## gas-phase ligand exchange ScCp2Cl + Al(CH3)3 → Sc(CH3)CpCl + Al(CH3)2Cp
ωB97X-D3(BJ) results
Sc-C distance (reacting bond in the first reactant): 2.44 Å
Sc-C Mayer bond order (reacting bond in the first reactant): 1.82
Hirshfeld charge on the Sc in the first reactant: 0.44 e
Al-C distance (reacting bond in the second reactant): 1.96 Å
Al-C Mayer bond order (reacting bond in the second reactant): 1.05
Hirshfeld charge on the Al in the second reactant: 0.59 e